DFT results

We ran RPBE-D3//r2SCAN+rVV10 on bis(1-dimethylamino-2-propoxo)nickel adsorbed on hydroxylated α-Al2O3(0001), with 15.3 bridging OH per nm² (coverage 0.73 per nm², intact) (remark: not checked against measurements) and found that its binding energy to the surface (negative if bound) is -1.43 eV. We ran r2SCAN-D4//ωB97X-D3(BJ) on the gas-phase dissociative electron attachment e⁻ + Pt(CO)3 → Pt(CO)2⁻ + CO (remark: not checked against measurements) and found that its 0 K thermochemical threshold energy is 0.04 eV. We ran PBE0-D3(BJ)//ωB97X-D3(BJ) on the gas-phase dissociative electron attachment e⁻ + RuF2(CO)2 → RuF(CO)2⁻ + F (remark: not checked against measurements; a ground state's spin is unsure) and found that its 0 K thermochemical threshold energy is 0.74 eV. When the gas-phase reaction SbH2(NMe2) → SbH + HNMe2 is calculated with transition-state theory on ωB97M-V//PBE0-D3(BJ) (remark: not checked against measurements; the products need a change of spin), the log10 of the HPL rate constant k∞ in s⁻¹ at 200 °C is -5.9, the log10 of the HPL rate constant k∞ in s⁻¹ at 300 °C is -2.5 and the log10 of the HPL rate constant k∞ in s⁻¹ at 400 °C is -0.2. When the gas-phase reaction ZrCl3(hfac) → ZrCl3 + hfac (hfac: hexafluoroacetylacetonato) is calculated with a collision-limit estimate on CCSD(T)//PBE0-D3(BJ) (remark: not checked against measurements), the upper bound on log10(k∞/s⁻¹) at 200 °C is -33.8, the upper bound on log10(k∞/s⁻¹) at 300 °C is -24.3 and the upper bound on log10(k∞/s⁻¹) at 400 °C is -17.6. We ran PBE0-D3(BJ)//ωB97X-D3(BJ) on the gas-phase dissociative electron attachment e⁻ + AsH2Cl → AsH2⁻ + Cl (remark: not checked against measurements) and found that its 0 K thermochemical threshold energy is 1.98 eV. We ran r2SCAN-D4/SMD//B3LYP-D4 with no outer waters on the aqueous conversion of [NiCl2(OH)(H2O)3]⁻ (octahedral, triplet) to [NiCl2(OH)(H2O)]⁻ (tetrahedral, triplet) (reaction balanced with liquid water) (remark: not checked against measurements) and found that its ΔG° at 25 °C is 7.0 kJ mol⁻¹. We ran r2SCAN with a full core hole on an O atom (neighbours In at 2.08 Å (which has 6 O), In at 2.15 Å (4 O), In at 2.15 Å (5 O), In at 2.57 Å (5 O); 3.49 Å from the defect) at an O vacancy (charge 0; the missing O was bonded to 4 In; nearest metals In at 1.9 Å, In at 2.2 Å, In at 2.6 Å, In at 2.7 Å and Zn at 3.2 Å) in a-In–Ga–Zn–O with cation ratio In:Ga:Zn = 2:1:1 (spectral broadening 1 eV, measured ZnO peak used as the energy calibration standard) (remark: such values missed their lab check; a learned potential made the glass) and found that its oxygen K-edge XAS onset (0.25 Mb cross-section threshold) is 531.27 eV, its centroid energy of the O K-edge absorption spectrum between 528 and 548 eV is 538.43 eV, its photon energy of the 1st of 3 absorption maxima at the oxygen K edge is 533.5 eV, its photon energy of O K-edge absorption peak 2 of 3 is 539.6 eV and its photon energy at the 3rd of 3 O K-edge absorption maxima is 545.5 eV. When gaseous PtO2 (name: platinum dioxide) is calculated with ωB97M-V without VV10//ωB97X-D3(BJ), the μ is 0.00 D. When polar o-Hf0.5Zr0.5O2 with 6.25% of the cations replaced by Ge (uniform cation-plane-crossing switching path through Pbcm (oxygen crosses), (111) film, ε_biax = -2%, one quasirandom Hf15Zr15Ge2O64 cell) is calculated with r2SCAN+rVV10, the average volume per cation in the transition-state structure is 32.04 Å³ and the computed band gap (at the transition state) is 4.18 eV. We ran r2SCAN ΔSCF on r2SCAN+rVV10 geometries on a C atom (in CO; bonded to O, and to 3 Cu of the surface) of reacted tricarbonyl(1,3-cyclohexadiene)ruthenium (split into C8H8O2Ru (on Cu) and CO (on Cu)) on bare Cu(111) slab (at a coverage of 1.14/nm²) (remark: not checked against measurements; other products may be lower) and found that its core-level C 1s binding-energy shift (relative to C bonded to O and Ru in gaseous Ru(chd)(CO)3, after adding the adsorbate-free surface's work function) is -2.55 eV, its initial-state part of the C 1s shift (relative to C bonded to O and Ru in gaseous Ru(chd)(CO)3, after adding the adsorbate-free surface's work function) is 0.76 eV and its final-state (screening) part of the C 1s shift (relative to C bonded to O and Ru in gaseous Ru(chd)(CO)3, after adding the adsorbate-free surface's work function) is -3.31 eV. We ran RPBE on the Σ97 (978)[11-2] symmetric tilt grain boundary in bcc Ta (remark: not checked against measurements; may depend on the cell's size) and found that its work of separation of the interface is 3.82 J/m². When rutile TiO2 with 2 Ga for Ti and 1 O vacancy in 8 formula units (lowest arrangement found, stress-free, space group P1, the ideal rutile cell's axes a ≤ b) is calculated with r2SCAN+rVV10 (remark: not checked against measurements; functionals disagree on whether it's polar; undoped rutile TiO2 comes out much too soft; includes local shifts around the defects), the site-averaged Ti polar displacement δa is 0.061 angstrom, the avg. Ti polar shift ∥ b is 0.058 angstrom and the average Ti polar off-centering along c is 0.068 angstrom. When wurtzite AlN with Sc on 25% of the cation sites ((0001) film at -1% biaxial strain, one quasi-random Al36Sc12N48 cell) is calculated with r2SCAN+rVV10 (remark: this method missed its lab check), the ε∞ (E ⊥ c) is 4.77 and the electronic contribution-only relative permittivity ε∞,33, 3 ∥ c is 4.99. We ran r2SCAN+rVV10 on antipolar orthorhombic Pbca HfO2 with an uncompensated oxygen-vacancy concentration of 3.12% of O sites (variable-cell relaxation to zero stress, Hf32O62 supercell) (remark: not checked against measurements) and found that its shortest axis of the pseudocubic unit cell is 4.989 angstrom, its intermediate edge length of the pseudocubic cell is 5.027 angstrom and its length of the longest pseudocubic cell edge is 5.221 angstrom. When the reaction Si-O + HCl → Si-Cl + H-O of one molecule with one Si-O bond in organosilicate glass (SiCOH) with one methyl group to each Si (modelled as Si22C22O33H66) (at one 1.63 Å bond picked as typical, with the attacked Si bonded to 3 O and 1 C, and the leaving O to 2 Si at an angle of 145° to the bond) is calculated with r2SCAN+rVV10 (remark: barely checked against measurements; the glass is a bond-switching model; probably about 0.2 eV too low, to judge by coupled cluster on molecules), the energy of the activated complex relative to the free gas and the bare glass is 1.28 eV and the ETS − E(lowest state of the molecule beside the bond) is 1.77 eV. We ran GGA-PBEsol on the surface step with line direction [1-10] on the (110) plane of W [Im-3m] (unreconstructed monatomic step, vicinal (5 5 -2) surface, terrace width 7.9 Å, W atom with coordination number 9 (cutoff 3.28 Å)) and found that its outward relaxation perpendicular to the vicinal surface relative to the bulk-terminated position is -0.15 angstrom, its mean bond strain with respect to the bulk crystal is -2.2 % and its mean energy of the filled d states (EF set to zero) is -2.48 eV. We ran PBEsol on rescaled r2SCAN geometries on an isolated 0.63 nm thick (0001) slab of VSi2 (vanadium silicide) [P6222] (3-atomic-layer-thick film) (remark: not checked against measurements) and found that its per-atom excess energy E_exc vs. bulk (0 K) is 0.589 eV per atom and its surface excess energy based on nominal area at 0 K is 2.39 J/m². We ran PBE0-D3(BJ) on the gas-phase reaction TaCl4(NiPr2) → TaHCl4 + iPrN=CMe2 (remark: not checked against measurements) and found that its ΔrH(298 K) is 190.2 kJ mol⁻¹ and its reaction entropy at 298 K and 1 bar is 197 J/(mol K). When Ge replacing N in beta-Si3N4 (charge +3, on the N site with 3 Si at 1.73 to 1.74 Å, atom: Ge with 6 N at 2.31 to 2.96 Å and 5 Si at 2.81 to 2.97 Å, part of the defect) is calculated with PBEsol ΔSCF on r2SCAN geometries (remark: such values missed their lab check), the Ge 2p core-level shift with respect to Ge_Si in the 0 charge state is 1.60 eV. When P on O's site in alpha-quartz SiO2 [P3221] (net spin 1 μB at charge +2 and 2 μB at charge +1, in a metastable form at charge +2) is calculated with HSE (remark: it has rearranged away from the named sites; the spin is unsure), the (+/2+) CTL above the VBM is 1.60 eV and the (+/2+) CTL below the CBM is 6.23 eV. We ran r²SCAN on Ti in place of Sc at the Σ11 (113)[1-10] symmetric tilt boundary of an L1_2 Al3Sc bicrystal (one solute per 1.11 nm² of GB, occupying the Sc site that is most compressed) (remark: not checked against measurements) and found that its segregation energy relative to a substitutional site in bulk Al3Sc (negative = favorable segregation) is -0.11 eV. We ran harmonic transition-state theory on r2SCAN+rVV10//rev-vdW-DF2 on the reaction Si3H8* → SiH3SiHSiH3* + H* on Ru/Si-terminated CsCl-type RuSi(110) precovered with 1.2 dmbd per nm² (1.7 nm² cell, dmbd: 2,3-dimethylbutadiene) (remark: the same calculation in rev-vdW-DF2 missed its lab check on clean surfaces' barriers; a bond is so stretched that an adsorbate may be little more than its pieces; an adsorbed state may be short-lived; the surface itself rearranges) and found that its base-10 logarithm of the per-site reverse rate constant in s⁻¹ at 300 °C and unit coverages is 9.7. When an O atom (neighbours Zn at 1.97 Å (which has 4 O), Zn at 1.98 Å (4 O), Zn at 1.99 Å (5 O), Zn at 2.06 Å (4 O); 2.74 Å from the defect) at an O vacancy (charge +1; the missing O was bonded to 1 Ga and 2 Zn; nearest metals Zn at 1.4 Å, Ga at 1.8 Å, Zn at 3.0 Å, Zn at 3.3 Å and Ga at 3.4 Å) in amorphous Ga-Zn oxide (Ga:Zn = 1:2) is calculated with LAK on r2SCAN geometries (remark: a learned potential made the glass; this form is never the stable one in HSE06), the s-orbital spin population in the atom's PAW sphere is 0.005 electrons and the p component of the local spin magnetization in the PAW sphere is 0.055 electrons. We ran HSE on Pca2₁ HfO2 with 3.12% Co on cation sites, compensated by vacancies on 1.56% of O sites (zero stress, one Hf31CoO63 special quasirandom structure (SQS)) (remark: not checked against measurements) and found that its a-axis lattice parameter is 5.238 angstrom, its unit-cell dimension along the b axis is 5.032 angstrom and its lattice parameter c is 5.072 angstrom. We ran harmonic transition-state theory on rev-vdW-DF2 on the reaction Hdmpd* → dmpd* + H* on Ru(0001) (Hdmpd: 2,4-dimethyl-1,3-pentadiene, dmpd: 2,4-dimethylpentadienyl) (remark: this method missed its lab check on barriers) and found that its base-10 logarithm of the forward reaction rate constant in s⁻¹ at 200 °C is 9.5, its base-10 logarithm of the forward reaction rate constant in s⁻¹ at 300 °C is 10.1, its base-10 logarithm of the forward reaction rate constant in s⁻¹ at 400 °C is 10.5, its base-10 logarithm of the per-site reverse rate constant in s⁻¹ at 300 °C and unit coverages is 4.1 and its log10 of the reaction probability per gas-surface collision at 300 °C is 0.0. We ran scalar-relativistic PBE0 on an isolated neutral Fe–Y atom pair (lowest state found, referenced to the free atoms) (remark: not checked against measurements) and found that its interaction energy at a separation of 1.2 Å is 33.81 eV, its interaction energy at a separation of 1.3 Å is 19.13 eV, its interaction energy at a separation of 1.4 Å is 10.31 eV, its interaction energy at a separation of 1.5 Å is 5.244 eV, its interaction energy at a separation of 1.6 Å is 2.534 eV and its interaction energy at a separation of 1.8 Å is -0.119 eV. We ran RPA@PBEsol//r2SCAN+rVV10 on Mo(CO)6 adsorbed on hydroxylated monoclinic ZrO2(-111), with 4.5 bridging OH per nm² (coverage 0.75 per nm², intact) (remark: not checked against measurements) and found that its binding energy to the surface (negative if bound) is -0.55 eV. We ran harmonic transition-state theory on rev-vdW-DF2 on the reaction cyclo[CH2CH2CH2CHCHCH]* → chd* + H* on N/Ti-terminated TiN(100) (chd: 1,3-cyclohexadiene) (remark: this method missed its lab check on barriers) and found that its base-10 logarithm of the forward reaction rate constant in s⁻¹ at 200 °C is 1.3, its base-10 logarithm of the forward reaction rate constant in s⁻¹ at 300 °C is 3.5, its base-10 logarithm of the forward reaction rate constant in s⁻¹ at 400 °C is 5.0 and its base-10 logarithm of the per-site reverse rate constant in s⁻¹ at 300 °C and unit coverages is 11.0. We ran LDA on r2SCAN+rVV10 geometries on the 10-cation-layer free-standing (11-20) slab of hexagonal wurtzite AlN (P63mc) (4 H2O adsorbed on each surface per 27 Å² cell) (remark: the same calculation in r2SCAN+rVV10 missed its lab check) and found that its γ_surf (mean of both faces, relative to the crystal and free H2O at 0 K) is -2.85 J/m² and its binding energy per adsorbed H2O relative to the pristine film (negative for favorable binding) is -2.261 eV. We ran r²SCAN on an extra In atom in borosilicate glass with four B to 15 Si (charge 0, mean over cells' lowest sites) (remark: not checked against measurements; the glass is a bond-switching model) and found that its heat of solution relative to bulk In is 2.02 eV and its E_sol (ref. free In atom) is -0.37 eV. When CHCC on (010)-oriented ScSi with a mixed Sc/Si terminating layer (crystal axes chosen so that c < a < b) is calculated with rev-vdW-DF2 (remark: the program warned about an electronic state), the q_Bader(ads) is -1.96 e, the Δφ on adsorption at 1.16 nm² per adsorbate is 0.24 eV and the upper end of the adsorbate's harmonic vibrational spectrum is 3153 cm^-1.